Simulation summary

We ran GGA-PBEsol on Ni substituting for Al in VMn2Al (space group Fm-3m) (12.5% Ni) (remark: doubtful) and found that its density of states within about 0.4 eV of the Fermi level is 0.743 states/eV per atom, its spin polarisation near the Fermi level is -59.90 %, its net spin moment of the cell is 18.25 μB and its largest spin moment on one atom is 1.611 μB.
When MgHf2O5 (space group Cmcm) is calculated with HSEsol, the calculated smallest direct gap is 6.291 eV.
When BaSrF2Cl2 (1 1 0) (space group Imma) (6.5 Å film) is calculated with HSE06@PBE, the calculated band gap is 6.3 eV.
When AlN (wurtzite, P63mc) is measured, the electron affinity is 1.9 eV (298 K). When 3C-aluminum nitride (1 1 0) (7.7 Å film) is calculated with PBEsol+D3(BJ), the electron affinity is 3.2 eV.
We ran GGA-PBEsol on the P_C defect (site 2 of 7) in HfTa4Nb2C7 (space group R3m) (4.76% P) and found that its lattice constant a is 3.180 Å, its lattice constant c is 54.53 Å, its mean distance from the doped site to its 6 nearest neighbours is 2.436 Å and its change in volume per atom is 2.204 %.
We ran GGA-PBE on the B_C defect (site 2 of 4) in NbSi3C4 (space group P3m1) (1 in 16) and found that its lattice constant a is 3.162 Å, its lattice constant c is 10.66 Å, its mean distance from the doped site to its 3 nearest neighbours is 1.993 Å and its change in volume per atom is 0.930 %.
We ran GGA-PBEsol on GeSnSSe (space group R3m) and found that its volume is 23 Å³/atom.
When Th4CdCu (space group I422) is calculated with r2SCAN+SOC, the density of states within about 0.4 eV of the Fermi level is 1.092 states/eV per atom.
When W3ZrGeSi4 (space group Cm) is calculated with GGA-PBEsol, the calculated band gap is 0.0 eV.
When the H_i (q = 0) defect in CaS (calcium sulphide) (space group I4/mmm) (under -1.5% of biaxial strain in the (001) plane, 32-atom cell, Ca-rich) is calculated with GGA-PBEsol (remark: doubtful: it includes the strain energy of another functional's geometry), the formation energy is 1.8 eV.
When LiAgSe (1 0 0) (space group P21) (4.1 Å film) is calculated with vdW-DF-cx, the calculated smallest direct gap is 1.896 eV.
We ran LDA on FeCo2 (11-20) (space group P-6m2) (6.1 Å film) and found that its net magnetic moment is 2.0 μB/atom.